r2SCAN+rVV10 gives the etch step (*Si)2(*SiBr)SiBr + HF(g) → (*Si)2(*SiBr)SiF + HBr(g) (HF replacing Br) on (100) silicon with a 2×1 dimer reconstruction and every dimer atom singly Br-terminated (1.18 nm² slab model) a change in the cell's outward dipole (at the transition state, from the surface before the step) of 0.06 e Å, a Hirshfeld charge of the reacting Si atom (at the transition state) of 0.14 e, a Hirshfeld charge of the reacting Br atom (at the transition state) of -0.03 e, a Hirshfeld charge of the reacting F atom (at the transition state) of -0.13 e, a Hirshfeld charge of the reacting H atom (at the transition state) of 0.08 e and a change in the cell's outward dipole (after the step, with any gaseous product gone, from the surface before the step) of -0.05 e Å.
r2SCAN+rVV10 gives the reaction BCl3 → BCl2* + Cl* (dissociative adsorption) on (0001)-oriented SiO2 in the α-quartz phase with an uncovered, siloxane-bridged surface (lateral cell size 1.44 nm²) a change in the cell's outward dipole (at the transition state, from the surface before the step) of -0.15 e Å.